With r2SCAN, we obtain for SrGaGe (P63/mmc) a resistivity at room temperature with current parallel to a of 140 μΩ-cm and a ρc(300 K) of 73 μΩ-cm.

With PBEsol, we obtain for tetragonal Sc5Rh4Si10 (#127) a resistivity at room temperature with current parallel to a of 200 μΩ-cm and a ρc(300 K) of 46 μΩ-cm.

With r2SCAN, we obtain for hexagonal SnTa3S6 (#193) a resistivity at room temperature with current parallel to a of 49 μΩ-cm and a ρc(300 K) of 1000 μΩ-cm.

With r2SCAN, we obtain for orthorhombic scandium monoxide (#59) a resistivity at room temperature with current parallel to a of 25 μΩ-cm, a ρ (I ∥ b) at room temperature of 95 μΩ-cm and a ρc(300 K) of 44 μΩ-cm.

Calculations on CaCu5-type LaCu5 (#191) with r2SCAN yield a resistivity at room temperature with current parallel to a of 33 μΩ-cm and a ρc(300 K) of 14 μΩ-cm.

With r2SCAN, we obtain for HfCuGe2 (P4/nmm) a resistivity at room temperature with current parallel to a of 18 μΩ-cm and a ρc(300 K) of 36 μΩ-cm.

Calculations on hexagonal ditungsten nitride (#194) with PBEsol + spin-orbit coupling yield a resistivity at room temperature with current parallel to a of 22 μΩ-cm and a ρc(300 K) of 28 μΩ-cm. Experimentally, W2N (β, Fm-3m) has a resistivity of 71 μΩ cm (298 K).

Calculations on hexagonal KAu5 (#191) with PBEsol + spin-orbit coupling yield a resistivity at room temperature with current parallel to a of 13 μΩ-cm and a ρc(300 K) of 7.7 μΩ-cm.

With r2SCAN, we obtain for tetragonal Sc4RuPd3 (#123) a resistivity at room temperature with current parallel to a of 11 μΩ-cm and a ρc(300 K) of 7.8 μΩ-cm.

Calculations on Fe5B2P (I4/mcm) with PBEsol yield a resistivity at room temperature with current parallel to a of 51 μΩ-cm and a ρc(300 K) of 95 μΩ-cm.

Calculations on orthorhombic BaPt2Al5 (#71) with r2SCAN yield a resistivity at room temperature with current parallel to a of 18 μΩ-cm, a ρ (I ∥ b) at room temperature of 35 μΩ-cm and a ρc(300 K) of 41 μΩ-cm.

With r2SCAN, we obtain for hexagonal ZrRu2 (#194) a resistivity at room temperature with current parallel to a of 140 μΩ-cm and a ρc(300 K) of 89 μΩ-cm.

With r2SCAN, we obtain for orthorhombic HoCd3 (#63) a resistivity at room temperature with current parallel to a of 26 μΩ-cm, a ρ (I ∥ b) at room temperature of 18 μΩ-cm and a ρc(300 K) of 15 μΩ-cm.

With PBEsol + spin-orbit coupling, we obtain for tetragonal BaRh2Sn2 (#139) a resistivity at room temperature with current parallel to a of 39 μΩ-cm and a ρc(300 K) of 17 μΩ-cm.

Calculations on TaTe3 (Cmcm) with r2SCAN yield a resistivity at room temperature with current parallel to a of 30 μΩ-cm, a ρ (I ∥ b) at room temperature of 460 μΩ-cm and a ρc(300 K) of 71 μΩ-cm.

With r2SCAN, we obtain for orthorhombic Ti5CN4 (#71) a resistivity at room temperature with current parallel to a of 18 μΩ-cm, a ρ (I ∥ b) at room temperature of 18 μΩ-cm and a ρc(300 K) of 18 μΩ-cm.

With r2SCAN, we obtain for orthorhombic PtSi2 (#58) a resistivity at room temperature with current parallel to a of 35 μΩ-cm, a ρ (I ∥ b) at room temperature of 17 μΩ-cm and a ρc(300 K) of 46 μΩ-cm.

With r2SCAN, we obtain for tetragonal NdCuSb2 (#129) a resistivity at room temperature with current parallel to a of 16 μΩ-cm and a ρc(300 K) of 160 μΩ-cm.

Calculations on hexagonal CaGaGe (#194) with r2SCAN yield a resistivity at room temperature with current parallel to a of 140 μΩ-cm and a ρc(300 K) of 76 μΩ-cm.

With PBEsol + spin-orbit coupling, we obtain for tetragonal Hf2Nb2Zn (#139) a resistivity at room temperature with current parallel to a of 26 μΩ-cm and a ρc(300 K) of 83 μΩ-cm.

Calculations on tetragonal CaGaN (#129) with r2SCAN yield a resistivity at room temperature with current parallel to a of 9.9 μΩ-cm and a ρc(300 K) of 88 μΩ-cm.

With r2SCAN, we obtain for hexagonal PaPt3 (#194) a resistivity at room temperature with current parallel to a of 24 μΩ-cm and a ρc(300 K) of 33 μΩ-cm.

With r2SCAN, we obtain for orthorhombic Ti2Pd3 (#63) a resistivity at room temperature with current parallel to a of 63 μΩ-cm, a ρ (I ∥ b) at room temperature of 45 μΩ-cm and a ρc(300 K) of 44 μΩ-cm.

With r2SCAN, we obtain for CaRhIn4 (Pmma) a resistivity at room temperature with current parallel to a of 27 μΩ-cm, a ρ (I ∥ b) at room temperature of 12 μΩ-cm and a ρc(300 K) of 21 μΩ-cm.